1. BaYCo2O5 in P4/mmm, no. 123, alternating spin-up and spin-down (001) planes: hybrid DFT (HSE06) net moment 0.00 μB/atom
2. Fe8Ag in I4/mmm, no. 139: DFT (r2SCAN) net moment 2.38 μB/atom
3. NiZrO3 in R-3, no. 148: DFT (PBEsol) net moment 0.40 μB/atom
4. Eu2HgSeTe2 in I4/mmm, no. 139: hybrid DFT (HSE06) (remark: doubtful: it relaxed to a cell whose proportions differ from the given one's by over 8%) net moment 2.33 μB/atom